1. CoNiF4 [Cmmm], (010) surface, 10.0 Å film: CHGNet 0.3.0 (machine-learned potential) surface energy 0.39 J/m²
2. orthorhombic Al₅AsGaP₅ [Pmm2], P_Al[0] (next to 1 As and 3 P), 24-atom cell: DFT-PBE largest spin moment on one atom 0.010 μB
3. (110) cubic AlFe surface [Pm3̄m], 8.2 Å film: optB86b-vdW density of states within about 0.2 eV of the Fermi level 0.999 states/eV per atom, spin polarisation near the Fermi level -57.70 %, largest spin moment on one atom 2.066 μB
4. TiW [Cmmm], (010) surface, 11.4 Å film: PET-MAD-S 1.6 (machine-learned potential) surface energy 2.60 J/m²
5. CaMgO2 [P4/mmm]: rigid-ion Morse (force field) volume 12.0 Å³ per atom
6. (101) ThCr2Si2-type As₂BaCo₂ surface [I4/mmm], 11.4 Å film: CHGNet 0.3.0 (machine-learned potential) surface energy 0.59 J/m²
7. tetragonal Fe2As [P4/nmm], neutral As vacancy, 24-atom cell, As-rich: MACE-MPA-0 (machine-learned potential) formation energy 1.74 eV
8. tetragonal O₆Pb₂SnTi [I4mm]: vdW-DF mean electron effective mass 0.85 electron masses
9. rhombohedral ordered Mg₀.₅Cd₀.₅S [R3̄m]: DFT-HSE06 calculated widest gap near the Fermi level 2.401 eV, calculated gap between filled and empty levels 2.401 eV
10. monoclinic Cd₃Pb₃S₂SeTe₃ [Cm]: SevenNet-0 (machine-learned potential) transverse speed of sound in a polycrystal 1.409 km/s, elastic Debye temperature 155.3 K
11. trigonal Cu₂InO₄Sc [P3̄m1], Zn_In, under -1% of biaxial strain in the (0001) plane, 1 in 4: DFT-PBEsol lattice constant a 3.220 Å, lattice constant c 11.41 Å, mean distance from the doped site to its 6 nearest neighbours 2.120 Å, change in volume per atom -0.607 %
12. monoclinic ordered BiSbSe₁.₅Te₁.₅ [Cm], free-standing 2D crystal, 2 layers: vdW-DF-C09 (remark: doubtful) ionization potential 5.58 eV
13. tetragonal ordered RuGa₀.₅Al₀.₅ [P4/mmm], Ru_Al[0], 32-atom cell, from the pure elements: PET-OMAD-S (machine-learned potential) formation energy 1.77 eV
14. trigonal ordered In₀.₂₅Ga₀.₇₅Se₀.₇₅S₀.₂₅ [P3m1], under +2% of biaxial strain in the (0001) plane (on the ordered crystal's own axes): PBE+D3(BJ) lattice constant a 3.863 Å, lattice constant c 15.79 Å
15. monoclinic Cd₂HgS₃ [Cm], Sb_S (next to 2 Cd and 2 Hg), 1 in 15: PBEsol+D3 (remark: doubtful) net spin moment of the cell 0.000 μB, largest spin moment on one atom 0.000 μB
16. rhombohedral N₂SrZr [R3̄m], Vac_Zr[0], 28-atom cell, from the pure elements: revPBE (remark: doubtful: it includes the strain energy of another functional's geometry) formation energy 10.53 eV
17. (101̄0) cinnabar HgTe surface, 5.5 Å film: DFT-PBE mean distance to the nearest neighbour 2.895 Å, distance between the film's outermost nuclei 5.007 Å, shortest distance between two atoms 2.797 Å
18. ordered VCl₁.₅Br₁.₅, free-standing 2D crystal: r²SCAN+rVV10 (remark: doubtful) work function 6.20 eV
19. (010) monoclinic ordered Cd₀.₇₅Zn₀.₂₅S₀.₅Se₀.₅ surface [Cm], 6.3 Å film: DFT-PBE calculated band gap 1.66 eV
20. hexagonal FeIn₂MnO₆ [P6̄m2], Sn_In, 1 in 6: DFT-HSE06 (remark: not the ground state) net spin moment of the cell 26.22 μB, largest spin moment on one atom 3.847 μB
21. (010) monoclinic GeSi₃Sn₂ surface [Cm], 8.2 Å film, hydrogen-capped: DFT-PBE calculated smallest direct gap 0.933 eV
22. tetragonal FeGa₂Se₄ [P4̄2m], Vac_Ga[0], 28-atom cell, from the pure elements: PET-OMat-S (machine-learned potential) formation energy 2.06 eV
23. monoclinic HfN₄Si₂ [Pm], Ga_Si (site 4 of 4), 25% Ga: mBJ calculated widest gap near the Fermi level 1.729 eV, calculated gap between filled and empty levels 0.000 eV
24. hexagonal Hf₂N₆Ta₃Zr [P6̄2m]: PET-OMAD-S (machine-learned potential) shear modulus (Hill average) 150.6 GPa, Young's modulus (Hill average) 381.7 GPa, highest zone-centre vibration of the computed cell 654.8 cm⁻¹, energy of mixing from ZrTaN2 and HfTaN2 in the P-6m2 structure -0.929 meV/atom